r2SCAN, for the best-conducting or the mean polarisation predicts that CsCuMgTe3 (Cmcm) (remark: above a zero of ε1 at 2.94 eV that is too damped to count) has an energy of the lowest-lying plasmon mode for the most conducting or the mean polarization of 9.38 eV. r2SCAN, for the best-conducting or the mean polarisation gives eta-MgZn2 (remark: above a zero of ε1 at 0.69 eV that is too damped to count) an energy of the lowest-lying plasmon mode for the most conducting or the mean polarization of 12.20 eV. r2SCAN, for the best-conducting or the mean polarisation predicts that GaS2 (R3m) (wavelength: 633, thickness: 10) has an energy of the lowest-lying plasmon mode for the most conducting or the mean polarization of 0.98 eV. r2SCAN, for the best-conducting or the mean polarisation gives YCuAsO (P4/nmm) (wavelength: 1064, thickness: 10) an energy of the lowest-lying plasmon mode for the most conducting or the mean polarization of 1.78 eV. r2SCAN, for the best-conducting or the mean polarisation gives Ta2Zn3Al14Ge (R-3m) an energy of the lowest-lying plasmon mode for the most conducting or the mean polarization of 16.52 eV. r2SCAN, for the best-conducting or the mean polarisation predicts that LaPt (Cmcm) (remark: above a zero of ε1 at 1.60 eV that is too damped to count) has an energy of the lowest-lying plasmon mode for the most conducting or the mean polarization of 11.22 eV. r2SCAN, for the best-conducting or the mean polarisation gives Ti4Si2N7 (P-3m1) an energy of the lowest-lying plasmon mode for the most conducting or the mean polarization of 1.99 eV. r2SCAN, for the best-conducting or the mean polarisation gives SrLa2B15H2 (I4/mmm) an energy of the lowest-lying plasmon mode for the most conducting or the mean polarization of 1.61 eV. r2SCAN+rVV10, for the best-conducting or the mean polarisation predicts that BiTe (Fm-3m) has an energy of the lowest-lying plasmon mode for the most conducting or the mean polarization of 5.49 eV. r2SCAN, for the best-conducting or the mean polarisation predicts that Li5Sn2Bi (P4/nmm) (wavelength: 1550, thickness: 10) (remark: above a zero of ε1 at 3.08 eV that is too damped to count) has an energy of the lowest-lying plasmon mode for the most conducting or the mean polarization of 12.77 eV. r2SCAN, for the best-conducting or the mean polarisation predicts that MgScS2 (Fd-3m) has an energy of the lowest-lying plasmon mode for the most conducting or the mean polarization of 1.73 eV. r2SCAN, for the best-conducting or the mean polarisation predicts that Sr2AlRhO6 (P6_3/mmc) has an energy of the lowest-lying plasmon mode for the most conducting or the mean polarization of 0.86 eV.